Formula & Symmetry & System & Functional & Remark & Result \\
\hline
bixbyite In2O3 & - & silver interstitial (Ag_i) & HSE06 & - & distance from the Ag atom to its nearest neighbour, O (charge +3) 2.20 Å; distance from the Ag atom to its nearest neighbour, O (charge +2) 2.21 Å; distance from the Ag atom to its nearest neighbour, O (charge +1) 2.38 Å \\
perovskite SrTiO3 with 1 La for Sr and 1 Al for Ti in 4 formula units & - & lowest arrangement found, (110) film at -2% biaxial strain, space group Pm, pseudocubic axes a ≤ b, single domain at 0 K and fixed strain & PBEsol & the same calculation in r2SCAN+rVV10 missed its lab check; for one orientation of the dopants; the cell is polar, so this may be a frozen ferroelectric's response; its symmetry isn't settled; omits the quantum motion that keeps real SrTiO3 non-polar & mean static permittivity 76.8; static permittivity normal to the film 80.8; static permittivity along a 92.8; static permittivity along b 92.8; static permittivity along c 44.7 \\
diffusion of Pd along the Σ9 (221)[1-10] symmetric tilt grain boundary of fcc Au & - & - & PBEsol & the same calculation in r2SCAN missed its lab check & energy of the substitutional Pd above the most stable state of Pd there 0.00 eV; energy of the pair of substitutional Pd and a vacancy on Au sites above the most stable state of Pd there 0.56 eV; energy of the Pd interstitial or interstitialcy above the most stable state of Pd there 0.89 eV \\
indium phosphide InP & F-43m & under (110)[001] shear, all other stress components relaxed & r2SCAN & - & shortest In-P distance (among the unstrained crystal's neighbours, at the highest stress) 2.52 Å; longest In-P distance (among the unstrained crystal's neighbours, at the highest stress) 2.72 Å \\
gaseous InBr3(C2H4)⁺ & - & doublet, cation of: tribromo(ethylene)indium & ωB97X-D3(BJ) & - & smallest Br-In-C2H4 angle 105 degrees; largest Br-In-C2H4 angle 106 degrees \\
the reaction SiH2F* → SiH2* + F* on Si-terminated tetragonal WSi2(112) & - & - & harmonic transition-state theory on RPBE//rev-vdW-DF2 & - & log10 of the forward rate constant in s⁻¹ (200 °C) 2.3; log10 of the forward rate constant in s⁻¹ (300 °C) 4.0; log10 of the forward rate constant in s⁻¹ (400 °C) 5.2; log10 of the backward rate constant in s⁻¹ (300 °C, per site at unit coverages) 1.3 \\
reaction WOCl4(C2H4)(g) → WCl4(C2H4)(g) + O(g) & - & - & r²SCAN-D4//ωB97X-D3(BJ) & not checked against measurements; a ground state's spin is unsure & bond dissociation energy at 0 K 5.90 eV \\
GaN(10-10) with one NH2 adsorbed at each top-layer Ga site and one H at each top-layer N site & - & - & PBEsol ΔSCF on r²SCAN+rVV10 geometries & its lab check passed, but had no case like this; its calibration, in a metal, may not carry over & core-level Ga 2p3/2 binding energy (interior line, about 6 Å deep, from the vacuum level, calibrated to one measured line) 1120.82 eV \\
Me2AlCl on bare Cu(110) & - & undissociated, 0.93 molecules/nm² & rev-vdW-DF2 & - & shortest bond from adsorbate Al to surface Cu 2.49 Å \\
amorphous In-Ga-Zn oxide (In:Ga:Zn = 10:1:1) & - & In atom (bonded to 6 O; 2.96 Å from the defect) at interstitial H (charge -1; as H on metal; nearest metals In at 2.0 Å, In at 2.0 Å, In at 2.5 Å, In at 3.0 Å and Zn at 3.1 Å) & LAK on r²SCAN geometries & such values missed their lab check, which had only other elements; a learned potential made the glass; usually not the lowest form at this charge & quadrupole coupling C_Q of ¹¹⁵In -134 MHz \\
Si(100)(2×1)-H, one H atop each dimer atom & - & etch step (*Ge)2(*GeH)SiH + H(g) → (*Ge)2SiH2 + *GeH• (H• breaking the Si-Ge dimer bond, from the Si side; Ge in place of three of the site's Si neighbours), A = 1.18 nm² per surface cell & rev-vdW-DF2//r²SCAN+rVV10 & not checked against measurements & reaction energy (from the separated reactants to the product) -1.52 eV \\
Ni(iPr-amd)2 adsorbed on Si-terminated NiSi2(111) & - & iPr-amd: N,N'-diisopropylacetamidinate & RPBE//rev-vdW-DF2 & the same calculation in rev-vdW-DF2 missed its lab check & adsorption energy (negative if bound) -0.10 eV; formation energy (against Ni(s), CH4(g), NH3(g) and H2(g)) 18.44 eV \\
cyclo-CH(SiI2)CHCHCHCH/NiSi(111) (Ni/Si termination) & - & - & rev-vdW-DF2 & - & net Bader charge on the adsorbate -2.16 e; work function change on adsorption (one adsorbate per 1.16 nm²) -0.46 eV; highest harmonic wavenumber of the adsorbate 2980 cm-1 \\
amorphous InGaZnO4 & - & O atom (neighbours Ga at 1.87 Å (which has 3 O), In at 2.10 Å (5 O), Zn at 2.10 Å (5 O), Ga at 2.11 Å (5 O); 3.08 Å from the defect) at an O vacancy (charge +1; the missing O was bonded to 2 Ga and 1 Zn; nearest metals Ga at 1.7 Å, Zn at 1.9 Å, In at 2.8 Å, Ga at 2.8 Å and In at 3.4 Å) & r2SCAN & a learned potential made the glass; this form is never the stable one in HSE06 & net s spin on the atom (in its PAW sphere) 0.004 electrons; net p spin on the atom (in its PAW sphere) 0.057 electrons \\
gas-phase dissociative ionization e⁻ + SiCl3(NEtMe) → SiCl2(NEtMe) + Cl⁺ + 2 e⁻ & - & - & ωB97M-V//ωB97X-D3(BJ) & not checked against measurements & thermochemical threshold energy at 0 K 17.80 eV \\
amorphous Al2O3 with an amorphous ZrO2 overlayer & - & O atom (bonded to 3 Zr at 2.09 to 2.20 Å; 3.2 Å from the defect's centre; 2.5 Å into the amorphous ZrO2 from the interface) at an O vacancy (charge +2; 0.3 Å into the amorphous Al2O3 from the interface) in a stack & PBEsol ΔSCF on HSE06 geometries & atoms' shifts narrowly missed their lab check; one small model of the interface; includes a wider rearrangement of the stack; atoms move off their sites; the defect has rebonded away from its first site & final-state (screening) part of the O 1s shift (relative to the mean line inside the amorphous ZrO2 without the defect) 0.00 eV \\